DFT results

HfO2: monoclinic HfO2 with 1 F, 1 La and 1 O added, and 1 Hf removed, in charge state −2, structure 5ab147
functional: PBEsol
energy difference ΔE with respect to the starting configuration: 0.89 eV